1. CoNiSi2 in P21, (001) surface, 13.3 Å film: revPBE density of states N(E) averaged over approximately E_F ± 0.2 eV 0.480 states/eV per atom
2. Li2AuGa(110) surface in F-43m, no. 216, 4.4 Å film: r²SCAN+D3(BJ) density of states N(E) averaged over approximately E_F ± 0.2 eV 0.235 states/eV per atom
3. ordered W0.75Mo0.25(010) surface in Cmmm, no. 65, 8.9 Å film: PBEsol density of states N(E) averaged over approximately E_F ± 0.2 eV 0.699 states/eV per atom
4. ThRh2(10-10) surface in P63/mmc, no. 194, 16.2 Å film: r2SCAN density of states N(E) averaged over approximately E_F ± 0.2 eV 0.545 states/eV per atom
5. TiSiGe in F222, (110) surface, 6.4 Å film: r2SCAN density of states N(E) averaged over approximately E_F ± 0.2 eV 0.429 states/eV per atom
6. ordered Hf0.5Zr0.5(11-20) surface in P-6m2, no. 187, 9.5 Å film: PBEsol (remark: doubtful) density of states N(E) averaged over approximately E_F ± 0.2 eV 0.905 states/eV per atom
7. TiNiSi2 in Pmn21, (100) surface, 7.6 Å film: PBE density of states N(E) averaged over approximately E_F ± 0.2 eV 0.476 states/eV per atom
8. CuO(101) surface in P42/mmc, no. 131, 5.1 Å film: PBE+D3(BJ) density of states N(E) averaged over approximately E_F ± 0.2 eV 0.636 states/eV per atom
9. AgCuSn in I4/mmm, (001) surface, 19.9 Å film: PBEsol (remark: doubtful) density of states N(E) averaged over approximately E_F ± 0.2 eV 0.361 states/eV per atom
10. TaNbC(11-20) surface in P3m1, no. 156, 7.8 Å film: rev-vdW-DF2 density of states N(E) averaged over approximately E_F ± 0.2 eV 0.610 states/eV per atom
11. NaPb3 in Pm-3m, (111) surface, 14.0 Å film: PBEsol density of states N(E) averaged over approximately E_F ± 0.2 eV 0.416 states/eV per atom
12. Cu, (111) film, about 10 Å thick, with Ag for the outermost Cu: PBE density of states N(E) averaged over approximately E_F ± 0.2 eV 0.284 states/eV per atom
13. MoN in I4/mmm, no. 139: PBE density of states N(E) averaged over approximately E_F ± 0.2 eV 0.448 states/eV per atom, average Fermi velocity 4.809 10⁵ m/s
14. ScIr3, (111) slab, about 9 Å thick, with Ti for the outermost Sc: PBE density of states N(E) averaged over approximately E_F ± 0.2 eV 1.159 states/eV per atom
15. Ti2CN(010) surface in C2/m, no. 12, 4.5 Å film: PBE density of states N(E) averaged over approximately E_F ± 0.2 eV 0.401 states/eV per atom
16. HfZr2N3(001) surface in Immm, no. 71, 4.8 Å film: optB86b-vdW density of states N(E) averaged over approximately E_F ± 0.2 eV 0.635 states/eV per atom